Computed values

## GaP, substitutional Si on the Ga site neighboring substitutional Si on the Ga site, global-minimum configuration found for each charge state
HSE06 results
remark: not checked against measurements
relaxation volume of the defect with charge 0: -6.2 Å^3
lowest (most negative or least positive) strain derivative of the formation energy among defect orientations, (001) biaxial tension, q = 0: 20 meV/%
biaxial strain coefficient of the defect formation energy ((001) plane, tensile positive), highest value over all orientations, charge state 0: 77 meV/%
strain sensitivity of the defect formation energy under [110] uniaxial tensile stress, signed minimum over orientations (q = 0): -17 meV/%
strain derivative of the defect formation energy for uniaxial stress along [110] (tensile strain positive), charge state 0, maximum over defect orientations: 42 meV/%

## m-HfO₂, substitutional Ca on the Hf site neighboring substitutional N on the O site, charge +2, spin 1/2, on the O site with 3 Hf at a mean 2.08 Å, about C1 symmetry, nucleus: Hf with 7 O at 2.05 to 2.22 Å and 1 N at 2.60 Å, 2.6 Å from the atom with the most spin
r2SCAN on HSE06 geometries results
integrated spin magnetization in the atom's Voronoi volume: 0.013 electrons

## amorphous In-Zn oxide (In:Zn = 1:3), O atom (bonded to 3 In and 1 Zn at 1.94 to 2.15 Å), defect-free, quenched sample 5
r2SCAN with semicore states results
remark: such values missed their lab check; a learned potential made the glass; the sign means little, as η is near 1
electric quadrupole coupling constant C_Q of the O-17 nucleus: -2.02 MHz

## adsorbate-free AlN(101̄0), ordered monolayer of the alcohol C12H26O (R-OH → RO* + H*, R = dodecyl, H* on a surface anion), coverage 4.32 molecules nm⁻², 2 per surface cell
optB88-vdW on rev-vdW-DF2 geometries results
remark: this kind of calculation missed its lab check; such changes were mostly too negative
Φ_coated − Φ_uncoated (step in E_vac at zero band bending): -0.18 eV

## hydroxylated wurtzite ZnO(0001), with 5.6 bridging OH per nm², reaction O-H* + SnBr4 → O-SnBr3* + HBr (first ligand exchange), 1.08 nm² cell
ωB97M-V//r2SCAN+rVV10 results
remark: r2SCAN+rVV10 missed its lab check on barriers; a higher saddle may lie on the way; the polar slab has an unscreened field; the saddle covers only a later part of the step; the saddle covers only part of the step; the saddle may be that of another motion
Ea,rev (from adsorbed products): -0.01 eV

## hydroxylated α-Al2O3(0001), with 15.3 bridging OH per nm², band of the rock of CH2 bonded to C and Si (mixed with the Si-C stretch of CH2 bonded to C and Si; the lower in wavenumber of 2 such; one mode per cell) at the reacting site after the step O-H* + Si(nPr)Cl3 → O-Si(nPr)Cl2* + HCl, 1.4 nm² cell
r2SCAN+rVV10 results
remark: not checked against measurements; the product may have lower forms
IR intensity per cell with the field normal to the surface: 22 km/mol

## O_i near the a-HfO₂/a-InGaZnO₄ interface, 1.1 Å from interface 1 inside amorphous InGaZnO₄, coordinated by 1 Hf + 1 O + 1 Zn in the +2 charge state and by 2 In + 1 Zn in the -2 state
HISS results
remark: one site in one model; shallow levels aren't counted; includes a wider rearrangement of the stack; the defect moves or rebonds away from this site
stable charge state q at EF = EV (amorphous InGaZnO₄): 2 e
stable charge state with the Fermi level at the conduction band minimum of a-InGaZnO₄: -2 e

## O/Mo(110) (2×1), 0.5 ML in threefold hollow sites, band of the symmetric Mo-O stretch of OH bonded to three Mo (one mode per cell) at the reacting site after the step H2O → OH* + H* (H2O dissociates at a bond to H), in-plane cell area of 1.1 nm²
PBEsol results
remark: such values missed their lab check in r2SCAN+rVV10; the product may have lower forms
harmonic frequency: 499 1/cm

## monolayer PtS₂ sliding on monolayer HfS₂ from the antiparallel AbC AcB to the antiparallel AbC BaC configuration, bottom-up stacking notation, uppercase anions, strained into a commensurate 1×1 cell
optB86b-vdW results
remark: not checked against measurements
τ_max for interlayer sliding out of AbC AcB stacking: 395 MPa

## hydroxylated rutile SnO2(110), with 4.7 terminal OH and 4.7 bridging OH per nm², ordered monolayer of the aminosilane C8H21NSi (O-H* + R-SiMe2(NMe2) → O-SiMe2R* + HNMe2, R = butyl), coverage 2.33 molecules nm⁻², 1 per surface cell
r2SCAN+rVV10 on rev-vdW-DF2 geometries results
remark: this kind of calculation missed its lab check; sensitive to the slab's thickness; such changes were mostly too negative
Φ_coated − Φ_uncoated (step in E_vac at zero band bending): -0.15 eV

## gaseous NBr, name: nitrogen monobromide
binary-encounter-Bethe (BEB) theory on Hartree-Fock orbitals with an ωB97M-V threshold results
remark: this method missed its lab check; its ionization threshold is unsure
maximum total electron-impact ionization cross section: 5.29 Å²

## 4H-SiC, substitutional Mg on the Si site neighboring the C self-interstitial, 4H structure, net charge +1, Cs-symmetric geometry
PBEsol at r2SCAN's lattice results
d_min(C–C) at the defect: 1.516 Å
interatomic distance d_Mg–C from the defect Mg, averaged over 2 adjacent C atoms: 1.906 Å

## gallium zinc oxide (amorphous, 2 Ga per 1 Zn), O atom (bonded to 3 Ga; 3.58 Å from the defect) at interstitial H (charge +1; as a hydroxyl; nearest metals Ga at 2.4 Å, Zn at 2.5 Å, Zn at 2.6 Å, Ga at 2.8 Å and Ga at 3.1 Å)
LAK on r2SCAN geometries results
remark: such values missed their lab check; a learned potential made the glass
electric quadrupole coupling constant C_Q of the O-17 nucleus: 4.96 MHz

## amorphous Ga-Zn oxide (Ga:Zn = 1:5), O atom (bonded to 1 Ga and 3 Zn; to 1 Ga and 2 Zn without the defect; 3.00 Å from the defect) at an O vacancy holding two H (charge 0; as two H on metals; the missing O was bonded to 4 Zn; nearest metals Zn at 1.6 Å, Zn at 2.1 Å, Zn at 2.1 Å, Zn at 2.7 Å and Zn at 3.5 Å)
HSE06 on r2SCAN geometries results
remark: such values missed their lab check; a learned potential made the glass; includes a lasting rearrangement of the glass; the sign means little, as η is near 1
electric quadrupole coupling constant C_Q of the O-17 nucleus: 2.72 MHz

## amorphous 5:1:3 indium-gallium-zinc oxide, Zn atom (bonded to 4 O; 2.87 Å from the defect) at interstitial H (charge +1; as a hydroxyl; nearest metals In at 2.5 Å, Ga at 2.5 Å, Zn at 2.9 Å, In at 2.9 Å and In at 3.1 Å)
HSE06 on r2SCAN geometries results
remark: such values missed their lab check; a learned potential made the glass; includes a lasting rearrangement of the glass
C_Q(⁶⁷Zn): -29.4 MHz

## reaction Ni(CH3CH(CH2)NC(CH3)NCH(CH3)CH3)(iPr-amd)* → Ni(iPr-amd)* + CH3CH(CH2)NC(CH3)NCH(CH3)CH3* on Ni/Si-terminated NiSi(010) (axes b < a < c), iPr-amd: N,N'-diisopropylacetamidinate
harmonic transition-state theory on rev-vdW-DF2 results
remark: this method missed its lab check on barriers; the surface itself rearranges; no saddle, as the path falls straight to the products
log10 of the rate constant of the forward reaction in s⁻¹ at 200 °C: 12.1
log10 of the rate constant of the forward reaction in s⁻¹ at 300 °C: 12.2
log10 of the rate constant of the forward reaction in s⁻¹ at 400 °C: 12.2